| Crystal | Space group | Case | Method | Mean lattice thermal conductivity in r2SCAN with dispersion forces at 300 K [W/(m K)] | Lattice thermal conductivity in its worst direction at 300 K by the Boltzmann equation in r2SCAN [W/(m K)] | Ratio of the best direction's lattice thermal conductivity to the worst's at 300 K by the Boltzmann equation in r2SCAN | Mean width of the phonons, as a share of their frequency, at 300 K by the Boltzmann equation in r2SCAN [%] | Share of the lattice thermal conductivity that is tunnelling between modes at 300 K by the Boltzmann equation in r2SCAN [%] |
|---|---|---|---|---|---|---|---|---|
| Cd8SbAsP2I4 | P1 | temperature: 300 | Boltzmann equation in r2SCAN+rVV10 | 0.40 | 0.34 | 1.31 | 7.90 | 35.00 |
| ZnBeTe2 | No. 115 | temperature: 300 | Boltzmann equation in r2SCAN+rVV10 | 21.4 | 18.89 | 1.20 | 0.51 | 0.19 |